DFT results

Q: What does r2SCAN meta-GGA give for Mg6Pt5Ag (space group P2/m, No. 10)?
A: The permittivity at 633 nm (ε1) is -11 and the permittivity at 633 nm (ε2) is 16.

Task: estimate the r2SCAN meta-GGA result for La5CO4 (space group Immm, No. 71).
Answer: bulk modulus 122 GPa

Q: What does r2SCAN meta-GGA give for Sr3MgAu3 (space group C2/m)?
A: The nearest neighbours (Mg–Au) is 2.72 Å, the nearest neighbours (Au–Au) is 2.93 Å and the nearest neighbours (Sr–Au) is 3.22 Å.

Task: estimate the r2SCAN meta-GGA result for CaPdF6 (space group R-3m, No. 166).
Answer: calculated least direct gap 2.51 eV

Q: What does r2SCAN meta-GGA give for SrCaSi3 (space group Cmcm, No. 63)?
A: The electrons per atom (filled shells, Si 3p) is 3.4 and the band centre from the Fermi level (filled shells, Si 3p) is -3.47 eV.

Task: estimate the r2SCAN meta-GGA result for Sr2Ir2Sn (space group C2/c, No. 15).
Answer: reflectance (450 nm) 46 %, reflectance (550 nm) 47 %, reflectance (633 nm) 44 % and reflectance (650 nm) 44 %

Task: estimate the r2SCAN meta-GGA result for LaMg11Al (space group C2/m, No. 12).
Answer: interband ε2 (3 eV) 8.0 and interband ε2 (5 eV) 1.5

Task: estimate the r2SCAN+rVV10 result for the 119Sn Mössbauer spectrum of InSnCl3 (space group R-3, No. 148).
Answer: isomer shift against CaSnO3 or SnO2 (Sn) 3.73 mm/s, quadrupole splitting (Sn) 1.21 mm/s, field gradient Vzz (Sn) -14.6 ×10²¹ V/m² and field gradient's asymmetry (Sn) 0.00